First-principles data

- C3 N6 Y2 (C2/m), Se on the N site (Se_N) (site 3 of 3), sublattice concentration 1/18: PBE0 theoretical widest gap near the Fermi level 2.567 eV, theoretical gap between filled and empty levels 2.567 eV, net spin moment of the cell 1 μB, largest spin moment on one atom 0.123 μB
- Ag2 S4 Si1 Zn1 (Pc): PBE0-1/3 theoretical widest gap near the Fermi level 4.307 eV, theoretical gap between filled and empty levels 4.307 eV [measured: band gap 3.28 eV (monoclinic, direct)]
- Ge6 S3 Se2 Te1 (Cm), neutral Te-on-Se antisite (Te_Se) (site 2 of 2), supercell of 36 atoms: HSE06 theoretical widest gap near the Fermi level 0.490 eV, theoretical gap between filled and empty levels 0.490 eV
- α-tellurium dioxide (P41212), P on the Te site (P_Te), sublattice concentration 1/8: r2SCAN theoretical widest gap near the Fermi level 1.897 eV [measured: undoped TeO2 (α, P41212): optical gap 3.75 eV]